{"formula": "MoPdSe4", "sg": "P21/c, No. 14", "xc": "SevenNet-l3i5 (machine-learned potential)", "Debye temperature derived from elastic moduli [K]": 228.8}
{"formula": "Zr3PtPd2Al3", "sg": "P-62m", "case": "(10-10) surface, 6.0 Å film", "xc": "HSE06", "computed band gap [eV]": 0.0}
{"formula": "AgCu2", "sg": "I4/mmm", "case": "neutral Ag vacancy, 27-atom cell, Cu-rich", "xc": "SevenNet-l3i5 (machine-learned potential)", "formation enthalpy [eV]": 1.2}
{"formula": "Ag6BiAsO8", "sg": "R3, No. 146", "xc": "r²SCAN+D4", "DOS near E_F (about ±0.4 eV) [states/eV per atom]": 0.416}
{"formula": "Pb6SSe4Te", "sg": "P1", "case": "neutral S-on-Pb antisite (next to 6 Se), 36-atom cell, from the pure elements", "xc": "PBEsol", "remark": "doubtful: it relaxed to a cell whose proportions differ from the given one's by over 8%", "formation enthalpy [eV]": 2.8}
{"formula": "Pt2Si (diplatinum silicide)", "sg": "P31m, No. 157", "xc": "vdW-DF3-opt1", "DOS near E_F (about ±0.4 eV) [states/eV per atom]": 0.215}
{"formula": "AlSiO3", "sg": "P-31m, No. 162", "xc": "SevenNet-l3i5 (machine-learned potential)", "bulk modulus K [GPa]": 120}
{"formula": "NbMoO4", "sg": "I-4m2, No. 119", "case": "neutral O vacancy defect (VO) (next to 1 Mo and 2 Nb), 30-atom supercell, referenced to the pure elements", "xc": "SOGGA11", "remark": "doubtful: it includes the strain energy of another functional's geometry", "formation enthalpy [eV]": 4.2}
{"formula": "Li3TaO4", "sg": "C2/m", "case": "neutral Ta vacancy, 48-atom cell, from the pure elements", "xc": "r²SCAN+D3(BJ)-ATM", "formation enthalpy [eV]": 17.2}
{"formula": "Sr2Rh3Zn", "sg": "R-3m, No. 166", "case": "neutral Zn vacancy defect (VZn), 24-atom supercell", "xc": "optB88-vdW", "DOS near E_F (about ±0.4 eV) [states/eV per atom]": 1.020}
{"formula": "V2Se", "sg": "P4/nmm, No. 129", "case": "I on the Se site (I_Se), site fraction 1/8", "xc": "rev-vdW-DF2", "remark": "doubtful: it includes the strain energy of another functional's geometry", "substitution energy [eV]": 1.4}
{"formula": "Ba2Se3", "sg": "Cmc21, No. 36", "xc": "MACE-MPA-0 (machine-learned potential)", "formation energy from the elements [eV atom⁻¹]": -1.6}
{"formula": "Mg3Ir2CuIn3", "sg": "P-62m, No. 189", "case": "Li on the Mg site (LiMg), site fraction 1/9", "xc": "AM05", "DOS near E_F (about ±0.4 eV) [states/eV per atom]": 0.399}
{"formula": "SrAu4ZnIn", "case": "(100) film, ≈7 Å thick, Au → Cu substitution at the outermost Au sites", "xc": "HSE06", "vacuum work function [eV]": 3.9}
{"formula": "Ba3CaRu2O9", "sg": "P63/mmc", "case": "neutral Ni interstitial, 30-atom cell", "xc": "PBEsol+DMFT", "remark": "not the ground state", "maximum dynamically screened moment of a d shell in the paramagnetic state [Bohr magnetons]": 1.781, "largest instantaneous d-shell moment m_inst [Bohr magnetons]": 2.237}
{"formula": "CuNi2TeO6", "sg": "R3, No. 146", "case": "Li on the Cu site (LiCu), site fraction 1/4", "xc": "r2SCAN", "remark": "doubtful: the cells may differ in a second way, such as a distortion that only some of them made, so their differences needn't come from the stated change", "DOS near E_F (about ±0.4 eV) [states/eV per atom]": 0.264}